Calculated properties

With r2SCAN with HSE06 band edges, we obtain for a film of Hf₂Ga₃ on zinc oxide (0001) (remark: this method failed its lab check) a Schottky barrier height for electrons of 0.04 eV and a Schottky barrier height for holes of 2.46 eV.